At the r2SCAN+rVV10 level, TaI2Br3 (space group C2/m, no. 12) shows a formation energy per atom of -0.8 eV atom⁻¹.
At the r2SCAN meta-GGA level, InPd2Ti2 (space group P4/mbm, no. 127) shows a formation energy per atom of -0.5 eV atom⁻¹.
According to r2SCAN meta-GGA, Nb5Ba4O11 (space group P4/mmm, no. 123) has a formation energy per atom of -2.8 eV atom⁻¹.
According to r2SCAN+U, VClF2 (space group Ima2) has a formation energy per atom of -2.5 eV atom⁻¹.
According to r2SCAN meta-GGA, CsLiIn (space group I-42m) has a formation energy per atom of -0.2 eV atom⁻¹.
At the r2SCAN+rVV10 level, GaZnSbTe (space group P1, no. 1) shows a formation energy per atom of -0.3 eV atom⁻¹.
At the HSE06 hybrid DFT level, TaMgLaBaO6 (space group I-4, no. 82) shows a formation energy per atom of -3.2 eV atom⁻¹.
At the DFT (PBE) level, Al2CoLu2 (space group Immm, no. 71) shows a formation energy per atom of -0.4 eV atom⁻¹.
At the DFT (PBEsol) level, Hg15Mn2S3 (space group P-6m2, no. 187) shows a formation energy per atom of -0.1 eV atom⁻¹.
According to DFT (PBE), Pt3Cr4Ge (space group I4/mmm, no. 139) has a formation energy per atom of -0.3 eV atom⁻¹.
At the DFT (PBE) level, Co6Fe6Sc (space group C2/m, no. 12) shows a formation energy per atom of -0.1 eV atom⁻¹.
At the DFT (PBE) level, Al2NiScLi2 (space group Cmcm, no. 63) shows a formation energy per atom of -0.3 eV atom⁻¹.
According to optB86b-vdW, Sn3Br2Cl4 (space group Amm2, no. 38) has a formation energy per atom of -1.1 eV atom⁻¹.
According to DFT (PBE), lead selenide (space group I4/m, no. 87) has a formation energy per atom of -0.5 eV atom⁻¹. Experiment gives PbSe (NaCl type, Fm-3m) a formation enthalpy of -23.8 kcal/mol, or -0.516 eV/atom (298 K).
At the r2SCAN meta-GGA level, RhCo2Mn2Sb (space group P4/nmm, no. 129) shows a formation energy per atom of -0.3 eV atom⁻¹.
According to r2SCAN meta-GGA, Cr2MnO6 (space group P42/mnm, no. 136) has a formation energy per atom of -2.1 eV atom⁻¹.
According to r2SCAN+U, RbKMnF6 (space group F-43m) has a formation energy per atom of -2.9 eV atom⁻¹.
According to r2SCAN meta-GGA, Tl2Pd (space group I4/mcm, no. 140) has a formation energy per atom of -0.2 eV atom⁻¹.
At the r2SCAN meta-GGA level, Mn2LiAsO6 (space group R3, no. 146) shows a formation energy per atom of -1.9 eV atom⁻¹.
At the r2SCAN meta-GGA level, triuranium disilicide (space group P4/mbm, no. 127) shows a formation energy per atom of -0.3 eV atom⁻¹. In the lab, U3Si2 (P4/mbm) shows a formation enthalpy of -170.3 kJ/mol, or -0.353 eV/atom (tetragonal).
According to r2SCAN+D4, LuY2O3Cl3 (space group P4/nmm) has a formation energy per atom of -3.5 eV atom⁻¹.
At the DFT (PBEsol) level, Al2Ni2Mg3O8 (space group C2/m, no. 12) shows a formation energy per atom of -2.3 eV atom⁻¹.
According to r2SCAN+U, Mn8Rb7F23 (space group Amm2, no. 38) has a formation energy per atom of -3.0 eV atom⁻¹.
At the DFT (PBE) level, Ni3Gd (space group R-3m, no. 166) shows a formation energy per atom of -0.4 eV atom⁻¹.
According to r2SCAN meta-GGA, Ti3LiO5 (space group Cm, no. 8) has a formation energy per atom of -3.0 eV atom⁻¹.
According to HSE06 hybrid DFT, HfBiSbO6 (space group P312, no. 149) has a formation energy per atom of -2.0 eV atom⁻¹.
According to r2SCAN meta-GGA, IrNaCs2F6 (space group Fm-3m, no. 225) has a formation energy per atom of -2.5 eV atom⁻¹.
According to r2SCAN meta-GGA, V2CN (space group P63/mmc, no. 194) has a formation energy per atom of -0.9 eV atom⁻¹.
According to HSE06+D3, NbKSe2 (space group P63/mmc, no. 194) has a formation energy per atom of -1.2 eV atom⁻¹.
At the r2SCAN meta-GGA level, HfPbS3 (space group Pnma, no. 62) shows a formation energy per atom of -1.4 eV atom⁻¹.
At the r2SCAN meta-GGA level, lithium perchlorate (space group Pnma, no. 62) shows a formation energy per atom of -0.6 eV atom⁻¹. In the lab, it shows a formation enthalpy of -381 kJ/mol (298.15 K).
At the r2SCAN meta-GGA level, Ba3Tl2O5Br2 (space group I4/mmm, no. 139) shows a formation energy per atom of -2.0 eV atom⁻¹.